wurtzite beryllia in P6$_3$mc, B$_\text{Be}$-B$_\text{Be}$ pair, ground-state structure at each charge state q
functional: DD-r²SCAN
remark: not checked against measurements
transition level ε(1-/0) measured from the VBM: 8.83 eV
pressure coefficient of the (0/-1) transition level relative to the valence band maximum: 37 meV/GPa
d[E$_C$ − ε(0/-1)]/dP: 14 meV/GPa

H-saturated Si(100)-2×1 (two H per dimer, one on each Si), band of the skeletal bend at CH bonded to two C and Hf (mixed with the bend of CH bonded to two C and Hf; the highest in wavenumber of 3 such; 2 modes per cell) at the reacting site after the step Si-H* + Hf(MeCp)2Me(OMe) → Si-Hf(MeCp)2(OMe)* + CH4, computational cell 1.2 nm² in area
functional: r²SCAN+rVV10
remark: the product may have lower forms
relative weight of the specified vibration in the band: 50 %

amorphous InGaZnO4, Ga atom (with a share of the trapped electrons; neighbours O at 1.92, 1.93 and 1.97 Å; nearest metal Zn at 2.63 Å; 1.55 Å from the defect) at an O vacancy holding one H (charge -1; as H on metal; the missing O was bonded to 1 In, 2 Ga and 1 Zn; nearest metals Ga at 1.5 Å, Zn at 1.7 Å, In at 2.4 Å, Ga at 2.5 Å and Ga at 2.9 Å)
functional: r2SCAN
remark: such values missed their lab check; a learned potential made the glass; it may ionize in a larger cell; metals trap two of the electrons, and in HSE06 such forms are almost never as stable as charge +1
NQCC C_Q for Ga-71: 21.7 MHz
asymmetry parameter η of the electric field gradient tensor: 0.74

bare amorphous Al2O3, top Al atom (originally bonded to 3 O) carrying 3 Cl and 1 TMEDA (the surface has 3 H on its O atoms; TMEDA = tetramethylethylenediamine), 1.11 nm² cell
functional: r²SCAN+rVV10
remark: a state may be metastable; crowded by its periodic images; one patch of a glass that a learned potential made
displacement of the Al atom toward the vacuum: 1.11 Å
number of surface atoms still bonded to the Al atom: 2